DFT results

Crystal, Space group, Method, Shear modulus μ [GPa], Young's modulus [GPa]
VZr2Si2, No. 127, DFT (r2SCAN), 99, 242
Ga2ZnCu3Ni8Ge5, No. 1, DFT (r2SCAN), 67, 176
Ga10Pt2Ni3, No. 127, DFT (r2SCAN), 56, 147
Mo5Ti25N29, No. 83, DFT (PBEsol), 183, 458
Pt2RhNi3, No. 12, DFT (r2SCAN), 112, 288
V7Ni8BiSr2Ba2O32, No. 1, r2SCAN+U, 50, 128
LaAgCs2Cl6, No. 225, r2SCAN+rVV10, 10, 26
copper germanate, No. 137, r2SCAN+U+rVV10, 45, 117
MoZn, Amm2, r2SCAN+rVV10, 72, 189
ullmannite-type IrBiSe, -, r2SCAN+rVV10, 78, 197
InMgBa, No. 129, DFT (r2SCAN), 16, 40
BaPtIn, Pnma, r2SCAN+rVV10, 20, 53
rhenium trichloride, No. 11, r2SCAN+rVV10, 9, 23
AlAuPd6, No. 141, DFT (r2SCAN), 41, 114
Ga2Hf5C3, No. 166, DFT (r2SCAN), 122, 292
low-temperature tetragonal (LTT) NiNd2O4, -, r2SCAN+U, 52, 140
lutetium carbodiimide, No. 12, DFT (r2SCAN), 53, 138
AlGaCu2Se2S2, No. 5, DFT (r2SCAN), 35, 91
Ga4CdO7, No. 15, DFT (r2SCAN), 38, 105
Al2BeMgSi2N6, No. 8, DFT (r2SCAN), 137, 338
indium arsenate, No. 60, DFT (r2SCAN), 89, 230
K4Si5O12, No. 82, DFT (r2SCAN), 15, 34
Sn10Pd7Zr6, No. 21, DFT (r2SCAN), 54, 138
WHf3C4, No. 221, DFT (r2SCAN), 211, 505